Computed values

Formula	Symmetry	Case	Method	Remark	Result
HgZnTe2	P3m1	+1.5% (0001) biaxial strain, out-of-plane dimension fixed	LDA	-	strain energy 4.841 meV per atom; average in-plane stress (tensile positive) 1.617 GPa
AgInCl4	C2/m	+0.75% biaxial strain in the (100) plane	PET-OMAD-S+D3(BJ) (machine-learned potential)	-	strain energy 0.556 meV per atom; average in-plane stress (tensile positive) 0.489 GPa
GeSi2N4	Cc	-3% [001] uniaxial strain, lateral dimensions fixed	PBEsol	-	strain energy 14.75 meV per atom; applied uniaxial stress (σ > 0 for tension) -15.56 GPa
LaBiAl2O6	P42/mcm	+1% uniaxial strain along [100]	PBEsol	-	strain energy 0.912 meV per atom; applied uniaxial stress (σ > 0 for tension) 2.972 GPa
HfTiN2	Pmmn	-3% (001) biaxial strain, out-of-plane dimension fixed	PET-MAD-S 1.6 (machine-learned potential)	-	strain energy 37.26 meV per atom; average in-plane stress (tensile positive) -20.17 GPa
TiSiC2	P63mc	+3% biaxial strain in the (0001) plane, other dimensions held	PBEsol	-	strain energy 27.36 meV per atom; average in-plane stress (tensile positive) 12.11 GPa
LiFeNbO4	Imma	+1.5% [100]/[010] shear strain	PET-OMat-S (machine-learned potential)	-	strain energy -0.025 meV per atom; shear stress τ 0.149 GPa
cubic perovskite LaAlO3	-	under biaxial strain of -2.4% in the (111) plane	PBEsol	-	strain energy 19.96 meV per atom; average in-plane stress (tensile positive) -12.61 GPa
4H-SiC	P63mc	+1% biaxial strain in the (10-10) plane	PBEsol	-	strain energy 3.436 meV per atom; average in-plane stress (tensile positive) 5.311 GPa
Ag2ZnSnS4	I-42m	+1.8% shear strain between [110] and [001]	PBE	-	strain energy 0.609 meV per atom; shear stress τ 0.459 GPa
SnSiSe4	C2	-4.5% (010) biaxial strain, out-of-plane dimension fixed	PBEsol	-	strain energy 14.46 meV per atom; average in-plane stress (tensile positive) -1.779 GPa
BaSrTi2O6	P4mm	+3% biaxial strain in the (001) plane, other dimensions held	rigid-ion Morse (force field)	doubtful	strain energy 23.34 meV per atom; average in-plane stress (tensile positive) 9.208 GPa
ZrTaSi4	F222	+3% [001] uniaxial strain, lateral dimensions fixed	PET-MAD-S 1.6 (machine-learned potential)	-	strain energy 12.90 meV per atom; applied uniaxial stress (σ > 0 for tension) 8.707 GPa
SiO2	P6322	-1.2% biaxial strain in the (10-10) plane	LDA	-	strain energy -4.182 meV per atom; average in-plane stress (tensile positive) 1.165 GPa
α-Si3N4	-	+1.5% (0001) biaxial strain, out-of-plane dimension fixed	PET-OMat-S (machine-learned potential)	-	strain energy 7.487 meV per atom; average in-plane stress (tensile positive) 7.519 GPa
MgHgZn2O4	P3m1	+4.5% [0001]/[1-100] shear strain	PBE	-	strain energy 1.697 meV per atom; shear stress τ 0.930 GPa
Ga4TeSeS2	P3m1	under biaxial strain of +1.6% in the (0001) plane	PBE+D3(BJ)	-	strain energy 3.900 meV per atom; average in-plane stress (tensile positive) 1.657 GPa
Zn2SeTe	P-4m2	under biaxial strain of +1% in the (100) plane	PET-MAD-S 1.6 (machine-learned potential)	-	strain energy 1.619 meV per atom; average in-plane stress (tensile positive) 1.014 GPa
ScCuSTe	Pmm2	-3% uniaxial strain along [001]	PBEsol	-	strain energy 3.391 meV per atom; applied uniaxial stress (σ > 0 for tension) -1.712 GPa
NbTi5C2N2	C2	under biaxial strain of -1% in the (001) plane	GFN1-xTB (tight binding)	-	strain energy 2.461 meV per atom; average in-plane stress (tensile positive) -3.647 GPa
C	Fd-3m	under biaxial strain of -3% in the (001) plane	MEAM (force field)	-	strain energy 20.12 meV per atom; average in-plane stress (tensile positive) -19.39 GPa
GaS	-	ultrathin sheet, uniaxial ΔL/L0 = -0.5% along the in-plane direction orthogonal to a shortest lattice vector	PET-MAD-S 1.6 (machine-learned potential)	-	strain energy 0.154 meV per atom; uniaxial stress (tension positive) -0.434 N/m
Mn2FeNi	P2/m	-1.6% biaxial strain in the (001) plane	CHGNet 0.3.0 (machine-learned potential)	-	strain energy 5.546 meV per atom; average in-plane stress (tensile positive) -5.481 GPa
Mg2GeSiN4	Pc	+1.2% uniaxial deformation along [100]	PET-OMAD-S (machine-learned potential)	-	strain energy 1.233 meV per atom; applied uniaxial stress (σ > 0 for tension) 2.964 GPa